1. F₄KSm (001) surface in Pnma, t_film = 15.3 Å: PBEsol maximum spin magnetic moment on a single atom 4.870 μ_B
2. BaSiZn in P6₃/mmc: r2SCAN+D3(BJ)-ATM density of states N(E) averaged over approximately EF ± 0.2 eV 0.235 states/eV per atom
3. Cu₂O₄ScY (112̄0) surface in P3̄m1, t_film = 5.0 Å: r2SCAN IP 3.94 eV
4. BaCs₂Hg₂S₄ in C2/m: AM05 (remark: doubtful: it includes the strain energy of another functional's geometry) heat of formation -0.95 eV atom⁻¹
5. HfV₄Zr in F4̄3m, neutral vanadium antisite on the Zr site, 24-atom simulation cell: LDA density of states N(E) averaged over approximately EF ± 0.4 eV 1.868 states/eV per atom
6. Ba₄CuZn (101) surface in P4/mmm, t_film = 11.5 Å: mBEEF density of states N(E) averaged over approximately EF ± 0.2 eV 0.997 states/eV per atom
7. CaCl₄Mn in P2/m, sheet, 2-layer slab: optB86b-vdW+U maximum spin magnetic moment on a single atom 4.604 μ_B
8. Pb5S3SeTe in Imm2: HSE06 (remark: doubtful: it includes the strain energy of another functional's geometry) heat of formation -0.53 eV atom⁻¹
9. MgO₅Si₂ (001) surface in Cmcm, t_film = 9.6 Å: HSE12s calculated band gap 5.54 eV
10. Ge₂SnTe₄ in C2/m: SevenNet-0 (machine-learned potential) volume 31.7 Å³/atom
11. Ti₄Zr in C2/m: HSE06 density of states N(E) averaged over approximately EF ± 0.4 eV 1.022 states/eV per atom
12. SZr₂ in P6₃/mmc, neutral Zr vacancy defect (Vac_{Zr}), S-rich environment, 24 atoms per supercell: LDA (remark: doubtful: it includes the strain energy of another functional's geometry) E_f 1.61 eV
13. CaN₂Ta (101̄0) surface in R3̄m, t_film = 4.5 Å: r2SCAN mean nearest-neighbour distance 2.056 Å, z_max − z_min of the slab's atomic positions 4.434 Å, minimum interatomic distance 1.847 Å
14. AsHfPZr (112̄0) surface in P3̄m1, t_film = 5.5 Å: rev-vdW-DF2 WF 4.34 eV
15. Li9Mg2CoO3 in P-3m1: PBEsol+SOC net magnetization 0.07 μB/atom
16. C₆Cd₂N₆Ru in P3̄1m: HSE06 calculated widest gap in the density of states around EF 4.011 eV, calculated energy of the lowest unoccupied state relative to the highest occupied state 4.011 eV
17. Bi₃La₇N₂ (100) surface in Cmmm, t_film = 7.7 Å: HSE06 WF 2.61 eV
18. rock-salt YN in Fm-3m: HSE06 calculated widest gap in the density of states around EF 1.113 eV, calculated energy of the lowest unoccupied state relative to the highest occupied state 1.113 eV [measured: band gap = 1.5 eV]
19. Al₆GaP₇ in R3, neutral Al vacancy defect (Vac_{Al}) (site 2 of 2), pure-element reservoirs, 28-atom supercell: r2SCAN E_f 5.41 eV
20. Hf5S3Se5Te2 in P3m1, neutral Se interstitial, 45-atom cell: rev-vdW-DF2 density of states N(E) averaged over approximately EF ± 0.4 eV 0.257 states/eV per atom
21. Ag₂Ca₃Ge₄ in C2/m: PBEsol density of states N(E) averaged over approximately EF ± 0.4 eV 0.392 states/eV per atom
22. AlCoLa (100) surface in P2₁/c, t_film = 9.4 Å: HSE12 calculated band gap 0.00 eV
23. NiPdSn₂ (101̄0) surface in P3̄m1, t_film = 6.9 Å: HSE06 calculated band gap 0.00 eV
24. Zr2PtGe in P21/m, (010) surface, 3.9 Å film: PBEsol WF 3.95 eV